Simulation summary

When monoclinic GdSiO<sub>3</sub>(OH) in P2<sub>1</sub>/c is calculated with HSE06, the calculated minimum direct band gap is 6.83 eV. We ran r2SCAN on tetragonal Zr<sub>4</sub>IrPt in P4/mcc and found that its ε″ (interband, 3 eV) is 13 and its ε″ (interband, 5 eV) is 11. When Li2NbOF5 in C2 is calculated with r2SCAN, the hole effective mass along the a axis is 10 m0 and the hole effective mass along the b axis is 15 m0. We ran r2SCAN on rhombohedral SrCaMg<sub>2</sub>In<sub>4</sub> in R-3m and found that its atomic volume is 28 Å³ per atom.